First-principles data

Crystal  Space group  Method  States at the Fermi level [per eV per atom]
tetragonal calcium lanthanum silicide (CaLa3Si8)  P-4m2, #115  r2SCAN meta-GGA  0.38
Sr2PdGa5  Cmcm  r2SCAN meta-GGA  0.25
Eu5In2Sb6  Pbam  r2SCAN+rVV10  0.24
tetragonal La-Mg-In compound LaMg2In2  I4/mmm, #139  r2SCAN meta-GGA  0.31